* 3C-silicon carbide in F-43m, silicon-site iridium (Ir(Si)): DD-RSH-CAM highest stable charge 1 e
* missing O atom near the interface of amorphous HfO2 with amorphous Al2O3, 0.9 Å into the amorphous HfO2 from interface 1, total charge 0, reaction: among the atoms of the O vacancy + H2, a step that breaks Hf-H, Hf-H and Al-H and forms Hf-H, Hf-H and Al-H: RPBE (remark: one path at one site in one model; not checked against measurements) reaction energy (final less initial state) 0.00 eV
* S-adsorbed NiAl(110) (θ = 17.3 S/nm², initially adsorbate-free surface), reaction H2S(g) → S(surface) + H2(g), 0.92 nm² supercell: RPBE//r2SCAN+rVV10 (remark: r2SCAN+rVV10 missed its lab check; a rebuilt layer, which a real surface needn't reach; r2SCAN+rVV10's magnetism here may be an artefact) mean reaction energy (from zero up to this coverage) -0.62 eV
* α-Al2O3 in R-3c, B on O's site: DFT-HSE06 highest stable charge 5 e, lowest stable charge -3 e